Calculated properties

wurtzite Al$_{0.83}$Sc$_{0.17}$N containing 12.5 at.% gadolinium relative to total cations, stress-free, one quasi-random Al34Sc8Gd6N48 cell by PBEsol → c-axis longitudinal acoustic velocity with piezoelectric stiffening 7.80 km/s
AlN, Si$_\text{N}$ defect, net spin 2 μB at charge +1 and 1 μB at charge 0 by HSE06 (remark: such energies were too low in their lab check) → vertical transition energy for radiative electron capture, initial charge state +1 2.53 eV, vertical electron photoionization energy of the defect in charge state 0 4.08 eV, vertical emission energy for radiative capture of a hole by the defect in charge state 0 1.52 eV, optical ionization energy (vertical) for hole detrapping from charge +1 3.06 eV
gaseous Sr(allyl)2 by PBE0-D3(BJ) → dipole moment of the molecule, μ 0.88 D, energy of the highest-lying occupied molecular orbital -5.22 eV, theoretical E$_{gap}$ (HOMO-LUMO) 4.11 eV, ZPVE 355.6 kJ/mol, standard entropy S° at 298 K 406 J/(mol K), harmonic frequency of the mode with the highest IR intensity 1582 cm^-1
t-ZrO$_{2}$, Ce$_\text{Zr}$ defect, with the pure elements as reservoirs by r2SCAN with HSE06 band edges (remark: not checked against measurements) → defect formation energy at mid-gap 0.51 eV, most stable charge state with the Fermi level at midgap 0.00 e